Formula, Space group, Case, Theory, Remark, Result
ordered Hf₀.₅Zr₀.₅O₂, "Pc, No. 7", "H interstitial complexed with a W-on-Hf substitution, spin-polarized, total moment 1 μB at charge state +2 and 2 μB at charge state +1, not the lowest-energy structure but a metastable one at charge state +2", HISS, "the pair isn't bound at some charges; such barriers missed their lab check, and real ones can be far lower", classical capture barrier from the configuration-coordinate curves (electron capture at charge +2) 1.18 eV; Marcus capture barrier (electron capture at charge +2) 1.10 eV
"(111) surface of aluminum, initially bare, with 4.8 hydrogen atoms added per square nanometer", -, "recoil ejection of AlH from the surface, kick along the outward surface normal applied to AlH as a unit, 3 Al-Al and 2 Al-H surface bonds, Al 1.49 Å beneath the topmost atom, 0.83 nm² supercell, T = 0 K", RPBE on r2SCAN geometries, the same calculation in r2SCAN missed its lab check on differences between elements' cohesive energies, frozen-atom removal energy (to take neutral AlH far away with every atom frozen) 3.21 eV
"Hf₀.₅Zr₀.₅O₂, tetragonal, S.G. P42/nmc, 12.5% of cation sites occupied by Ti", -, "epitaxial constraint: polar phase (001), biaxial strain -2%, orientation of lowest energy for this phase, 1 SQS, Hf₁₄Zr₁₄Ti₄O₆₄", r2SCAN+rVV10, "the tetragonal cell is distorted, and is tetragonal only on average", density 7.823 g/cm³; effective polar phonon frequency 254 cm-1
(111) face of bare platinum, -, "ordered monolayer of the alcohol C4H10O (R-OH → RO* + ½ H2, R = butyl), 4.28 molecules per square nanometre, with 2 in the computational cell", rev-vdW-DF2, this kind of calculation missed its lab check, "monolayer thickness (from the uncoated surface's top atom to the molecules', not counting H) 5.0 Å"
AlCl3 adsorbed on Al-terminated RuAl(100) precovered with 1.9 dmbd per nm², -, "1.61 nm² cell, dmbd: 2,3-dimethylbutadiene", rev-vdW-DF2, this method missed its lab check on clean surfaces; the clean surface's cell may differ in width, change in adsorption energy from the clean surface (positive if weaker) 0.04 eV
otherwise H-covered GaN(0001), -, "reaction NH3(g) + C2H5* → NH2* + C2H6(g) (exchange with a surface group; the molecule's H atom bonds to the surface group's C atom, and the rest of the molecule stays on the surface) at a surface Ga atom, H on three top atoms in four, a neighbouring Ga bears H, 1.05 nm² cell", HSE06-D3(BJ)//r2SCAN+rVV10, not checked against measurements; the barrier may be largely the molecule's release from another site, activation barrier (from the adsorbed state) 1.62 eV; transition-state energy (relative to the separated reactants) -0.32 eV; reverse barrier (from the adsorbed products) 0.35 eV
"Pb adatom (single, isolated) on monolayer h-BN", -, -, r2SCAN+rVV10, -, distance to the nearest N atom (at its lowest site) 2.76 Å; height above the clean surface's outermost atom (at its lowest site) 2.91 Å; Bader charge (at its lowest site) 0.03 e; magnitude of its Hirshfeld spin moment (at its lowest site) 1.70 μB
bare TiN(100), -, "Cl atom (bonded to Ti of the surface) of reacted SiMeCl3 (split into CH3Cl2Si (on Ti) and Cl (on Ti)), coverage 0.86 per nm²", RPBE ΔSCF on r2SCAN+rVV10 geometries, "its lab check passed, but had no case like this; other products may be lower", "core-level Cl 2p3/2 binding energy (from the Fermi level, calibrated to one measured line) 198.04 eV"
hydrogenated amorphous silicon carbon nitride (SiCN:H) with 21 at.% H (model composition Si₄₆N₃₂C₂₆H₂₈), -, "reaction Si-C + HCl → Si-Cl + H-C of one molecule with one Si-C bond, at one 1.96 Å bond picked for a low transition state and as typical, with the attacked Si bonded to 2 N and 2 C, and the leaving C to 1 H and 3 Si at angles of 106°, 114° and 120° to the bond", rev-vdW-DF2 on r2SCAN+rVV10 geometries, not checked against measurements; the glass is a bond-switching model; this glass's gap and easiest reactions may be those of defects, energy of the molecule beside the bond before it reacts (relative to the free gas and the empty glass) -0.57 eV
"SiC (polytype 3C, space group F-43m, dopant V, Si-site dopant occupancy 6.25%, concentration 3.0×10²¹ cm⁻³)", -, "neutral impurities periodically arranged on sites of -42m symmetry, undoped crystal's r2SCAN cell dimensions, no spin-orbit interaction", r²SCAN, "not checked against measurements; another form is close in energy, and other methods may prefer it", mean energy of the majority-spin V d level in the conduction band (above the valence band edge) 2.91 eV; bottom of the majority-spin V d level in the conduction band (above the valence band edge) 1.92 eV; top of the majority-spin V d level in the conduction band (above the valence band edge) 4.54 eV; filling of the majority-spin V d level in the conduction band 0.0 %; share on V of the majority-spin V d level in the conduction band 61 %
clean Si0.25Ge0.75(001)-2×1, -, "band of the wag of PH2 bonded to Si (one mode per cell) at the reacting site after the step PH3(g) → PH2* + H* (at the two atoms of one dimer (bare Si and bare Si)), 2.5 nm² cell", GGA-PBEsol, "not checked against measurements; the product may have lower forms; rough, from few k-points", "infrared intensity (per cell, summed over both in-plane directions) 110 km/mol"
amorphous phase of In-Ga-Zn-O with 3:2:1 cation stoichiometry, -, "O atom (bonded to 2 In and 2 Zn; 3.10 Å from the defect) at interstitial H (charge -1; as H on metal; nearest metals In at 1.8 Å, In at 1.9 Å, In at 2.7 Å, In at 3.0 Å and Zn at 3.2 Å)", r²SCAN, such values missed their lab check; a learned potential made the glass; usually not the lowest form at this charge, quadrupole coupling C_Q of ¹⁷O 2.84 MHz; field-gradient asymmetry η 0.29
SiO2 on 4H-SiC(11-20), -, C atom (bonded to 4 Si at 1.83 to 1.90 Å; 3.1 Å from the defect's centre; 2.2 Å into the 4H-SiC from the interface) at Si on C's site (charge 0; 3.7 Å into the 4H-SiC from the interface) in a stack, r2SCAN ΔSCF on HSE06 geometries, atoms' shifts narrowly missed their lab check; one small model of the interface, core-level C 1s binding-energy shift (relative to the mean line inside the 4H-SiC without the defect) -0.01 eV
amorphous phase of In-Ga-Zn-O with 2:1:3 cation stoichiometry, -, O atom (of those within 4 Å) whose 1s level changes most at an O vacancy holding one H (charge +1), r2SCAN ΔSCF, "not checked against measurements; a learned potential made the glass; without the cell's charged background, about 0.2 eV higher per unit of positive charge; some sites include a lasting rearrangement of the glass", "core-level O 1s binding-energy shift (relative to its element's mean in the defect-free film, mean over 21 sites) 0.10 eV; core-level O 1s binding-energy shift (relative to its element's mean in the defect-free film, lowest of 21 sites) -0.75 eV; core-level O 1s binding-energy shift (relative to its element's mean in the defect-free film, highest of 21 sites) 0.72 eV"
insertion reaction SiH(CH₃)₃ + SiF₂ → CH₃SiH(CH₃)SiF₂CH₃ in the gas phase, -, -, ωB97X-D3(BJ), -, "activation entropy at 298 K and 1 bar (from separated reactants, singlet path) -172.3 J/(mol K); zero-point contribution to the activation enthalpy (from separated reactants, singlet path) 5.1 kJ/mol"
(0001) face of bare cobalt, -, "ordered monolayer of the thiol C12H26S (R-SH → RS* + ½ H2, R = dodecyl), 3.81 molecules per square nanometre, with 1 in the computational cell", rev-vdW-DF2, not checked against measurements, "reaction energy per molecule (from the uncoated surface and the gas, negative if favourable) -2.66 eV; reaction energy per area (from the uncoated surface and the gas, negative if favourable) -10.1 eV/nm²; work function of the uncoated surface 5.22 eV"
MoCl₅ on clean Ti(0001), -, "coverage 0.84 per nm², reacted: split into MoCl2 (on Ti) and 3 × Cl (on Ti), 3 Mo-Cl bonds opened", rev-vdW-DF2, the same calculation in r2SCAN+rVV10 missed its lab check; the program warned about an electronic state; other products may be lower, reactive adsorption energy from the gas (negative if exothermic) -11.88 eV
the aqueous cleavage of the Ge-H bond of GeH2(SiH3)-H (a cluster model of SiGe) by acid hydrolysis with H3O⁺, -, "3 further explicit waters, etchant at 1 mol/L, direct path with no adduct", DLPNO-CCSD(T)/CBS//B3LYP-D4 plus ωB97M-V/SMD solvation, this method missed its lab check; the change with temperature is unreliable; ωB97M-V's barriers for Ge and SiGe are far above those from measured etch rates, "log10 of the Eyring rate per bond in s⁻¹ (80 °C, 1 mol/L of etchant) -11.8; log10 of the Eyring rate per bond in s⁻¹ (160 °C, 1 mol/L of etchant) -8.8"
(100) silicon with a 2×1 dimer reconstruction and every dimer atom singly Cl-terminated, -, "etch step (*Si)2(*SiCl)SiCl + Cl2(g) → (*Si)2SiCl2 + *SiCl2 (Cl2 breaking the Si-Si dimer bond; biaxially strained by -2%), 1.14 nm² surface cell", r2SCAN+rVV10, -, "change in the cell's outward dipole (after the step, with any gaseous product gone, from the surface before the step) 0.04 e Å"
"tetragonal (P42/nmc) ZrO₂:Y,H with Y at a cation-site fraction of 3.12% and H at an anion-site fraction of 1.56%", -, "fully relaxed, single Zr₃₁YO₆₃H SQS", r²SCAN, the same calculation in r2SCAN+rVV10 missed its lab check, energy relative to the polar Pca21 phase 28.5 meV per formula unit
the gas-phase ligand exchange NiCl2 + Al(C2H5)3 → Ni(C2H5)Cl + Al(C2H5)2Cl, -, -, PW6B95-D3(BJ)//ωB97X-D3(BJ), not checked against measurements, reaction enthalpy at 298 K -33.1 kJ/mol
3C-SiC, F-43m, "Pt on Si's site, 3C polytype, charge 0, spin 1, about Cs symmetry, nucleus: C with 4 Si at 1.88 to 1.89 Å, 4.76 Å from the atom with the most spin, mean of 4 alike, the higher in isotropic coupling's size of 2 such", PBEsol on HSE06 geometries, the ground state is unsure, isotropic ¹³C hyperfine coupling a 6.21 MHz; axial ¹³C hyperfine coupling b (A∥ = a + 2b) 0.73 MHz; net spin on the atom (in its Voronoi cell) 0.014 electrons
product complex of the gas-phase protolysis Sc(Me-amd)3 + HI → Sc(Me-amd)2I + HMe-amd, -, "singlet; HMe-amd: N,N'-dimethylacetamidine, Me-amd: N,N'-dimethylacetamidinate", PW6B95-D3(BJ)//ωB97X-D3(BJ), not checked against measurements, enthalpy at 298 K relative to the separated reactants -154.2 kJ/mol
monoclinic zirconium(IV) oxide, -, "O interstitial complexed with a Si-on-Zr substitution, charge -1, spin 1/2, about C1 symmetry, nucleus: Zr with 8 O at 2.07 to 2.40 Å, 2.26 Å from the atom with the most spin", HSE, this charge is never the stable one; the isotropic part is numerically unsure by about 3 MHz; the isotropic part lacks core polarization, isotropic ⁹¹Zr hyperfine coupling a 11.7 MHz